Simulation summary

formula & symmetry & case & theory & remark & result & measured \\
\hline
unsupported 6-cation-layer (100) slab cleaved from ferroelectric o-ZrO$_{2}$ (Pca21) & - & polar axis ∥ c, double-sided HF adsorption at 2 per 26 Å² per face & HSE06 on r2SCAN+rVV10 geometries & not checked against measurements & surface energy (mean of both faces, relative to the crystal and free HF at 0 K) -0.80 J/m²; energy relative to the bulk monoclinic (P21/c) phase and free HF at 0 K -150.6 meV per cation; energy of the crystal that it was cut from relative to the bulk monoclinic (P21/c) phase 62.7 meV per cation; energy change from the bare film (per HF taken up, negative if favorable) -1.743 eV & - \\
a free-standing (100) film of 6 cation layers cut from monoclinic (P21/c) HfO2 & - & with 4 H2O taken up on each face per 27 Å² cell & LDA on r2SCAN+rVV10 geometries & the same calculation in r2SCAN+rVV10 missed its lab check & surface energy (mean of both faces, relative to the crystal and free H2O at 0 K) -1.70 J/m²; energy change from the bare film (per H2O taken up, negative if favorable) -1.587 eV & - \\
(701) cubic Cu surface & #225 & non-reconstructed, misoriented from the (100) plane & PBEsol & not checked against measurements & surface energy 1.88 J/m² & Cu (Fm-3m): mean surface energy = 1.67 J/m² (near melting point) \\
a free-standing (001) film of 6 cation layers cut from β (C2/m) Ga2O3 & - & indexed on a 12.2 × 3.0 × 5.8 Å cell, at -2% biaxial strain, bare & PBEsol on r2SCAN+rVV10 geometries & not checked against measurements & surface energy (mean of both faces, relative to the equally strained crystal) 1.58 J/m²; energy relative to the bulk β (C2/m) phase without strain 320.6 meV per cation; energy of the equally strained crystal that it was cut from relative to the bulk β (C2/m) phase without strain 26.2 meV per cation; magnitude of the difference between its faces' vacuum levels 0.00 eV & - \\
free-standing (110) film of 7 cation layers cut from zinc blende (F-43m) ZnO & - & Miller indices referred to a 4.5 × 4.5 × 4.5 Å cell, clean surface & HSE06 on r2SCAN+rVV10 geometries & not checked against measurements & surface energy (mean of both faces) 1.03 J/m²; energy relative to the bulk wurtzite (P63mc) phase 289.8 meV per cation; energy of the crystal that it was cut from relative to the bulk wurtzite (P63mc) phase 22.5 meV per cation; magnitude of the difference between its faces' vacuum levels 0.00 eV & - \\
cubic Al & #225 & (3 $\bar{1}$ 1) free surface, non-reconstructed, misoriented from the (100) plane & RPBE on rescaled PBEsol geometries & not checked against measurements & surface energy 0.89 J/m² & - \\
unsupported (100) nanosheet comprising 6 cationic layers of m-Hf$_{0.5}$Zr$_{0.5}$O$_{2}$ (P21/c) & - & alternating Hf/Zr planes, (1×2) surface cell, no adsorbates & one-shot HSE06 on r2SCAN+rVV10 orbitals and geometries & not checked against measurements & surface energy (mean of both faces) 1.72 J/m²; energy relative to the bulk monoclinic (P21/c) phase 489.7 meV per cation & - \\
free-standing TiO$_{2}$ in the rutile structure (P42/mnm, (110) slab, thickness = 6 cation layers) & - & uncovered surfaces & one-shot HSE06 on r2SCAN+rVV10 orbitals and geometries & not checked against measurements & surface energy (mean of both faces) 0.49 J/m² & - \\
isolated Al$_{2}$O$_{3}$(010) slab of 9 cation layers built from the θ phase (C2/m) & - & Miller indices referred to a 11.8 × 2.9 × 5.6 Å cell, clean surface & r2SCAN+rVV10 & not checked against measurements & surface energy (mean of both faces) 2.26 J/m²; energy relative to the bulk α (corundum, R-3c) phase 578.0 meV per cation; energy of the crystal that it was cut from relative to the bulk α (corundum, R-3c) phase 76.9 meV per cation; magnitude of the difference between its faces' vacuum levels 0.00 eV & - \\
freestanding (001)-oriented film of GeO$_{2}$ in the α-PbO$_{2}$ structure (Pbcn, 8 cation layers thick) & - & Miller indices referred to a 4.3 × 5.3 × 4.8 Å cell, clean surface & LDA on r2SCAN+rVV10 geometries & not checked against measurements & surface energy (mean of both faces) 1.76 J/m²; energy relative to the bulk rutile (P42/mnm) phase 406.3 meV per cation; energy of the crystal that it was cut from relative to the bulk rutile (P42/mnm) phase 91.3 meV per cation; magnitude of the difference between its faces' vacuum levels 0.00 eV & - \\
(0001) hexagonal Co surface & #194 & unreconstructed surface & LDA on rescaled PBEsol geometries & not checked against measurements & surface energy 2.77 J/m² & Co (Fm-3m): mean surface energy = 1.95 J/m² (solid at melting point) \\
MoSi$_{2}$ & - & (5 4 $\bar{3}$) free surface, C11b structure, unreconstructed, vicinal to (110) & RPBE on rescaled PBEsol geometries & not checked against measurements & surface energy 2.14 J/m² & - \\
(111) orthorhombic Ni$_{2}$Si surface & #62 & outer planes as cut: Ni/Ni/Ni/Ni at depths of 0.0/0.2/0.3/0.5 Å, axes: 5.0 × 3.7 × 7.0 Å & rev-vdW-DF2 & not checked against measurements & surface energy (at mid-range chemical potentials) 2.52 J/m²; surface energy (Si-poor limit) 2.38 J/m²; surface energy (Si-rich limit) 2.66 J/m² & - \\
HfSi & Pnma & (110) surface, outer planes as cut: Hf/Si/Si/Hf at depths of 0.0/0.4/0.7/1.2 Å, axes: 6.9 × 3.8 × 5.2 Å & r2SCAN+rVV10//rev-vdW-DF2 & not checked against measurements & surface energy 2.14 J/m² & - \\
ScSi & Cmcm & (010) surface, outer planes as cut: Sc/Si/Si/Sc at depths of 0.0/0.6/2.2/2.7 Å, axes: 4.0 × 9.9 × 3.7 Å & RPBE//rev-vdW-DF2 & not checked against measurements & surface energy 1.03 J/m² & - \\
Ni2Al3 & P-3m1 & (01-11) surface, outer planes as cut: Ni/Al/Al/Ni at depths of 0.0/0.4/1.4/1.8 Å, axes: 4.0 × 4.0 × 4.9 Å & optB88-vdW//rev-vdW-DF2 & not checked against measurements & surface energy (at mid-range chemical potentials) 2.41 J/m² & - \\
(100)-cut slab of B1-MgO (Fm-3m) with 7 cationic layers and vacuum on both sides & - & pristine surface, (3×3) cell & one-shot HSE06 on r2SCAN+rVV10 orbitals and geometries & not checked against measurements & surface energy (mean of both faces) 0.98 J/m²; energy relative to the bulk rock salt (Fm-3m) phase 152.9 meV per cation & - \\
unsupported (110) thin film of fluorite-structured CeO$_{2}$ (Fm-3m) with 8 cation layers & - & H$_{2}$O coverage of 4 per 42 Å² on each side & one-shot HSE06 on r2SCAN+rVV10 orbitals and geometries & the same calculation in r2SCAN+rVV10 missed its lab check & surface energy (mean of both faces, relative to the crystal and free H2O at 0 K) -0.12 J/m²; energy change from the bare film (per H2O taken up, negative if favorable) -0.837 eV & - \\
cubic RuAl & #221 & (5 5 $\bar{1}$) free surface, unreconstructed, vicinal to (110), second most stable step-edge termination (PBEsol, mid-range chemical potentials), lowest-coordinated atom 7-fold Ru, deficit of 0.5 Al atoms per period relative to bulk plus terraces & RPBE on rescaled PBEsol geometries & not checked against measurements & surface energy (chemical potentials midway between the pure elements' limits) 2.39 J/m² & - \\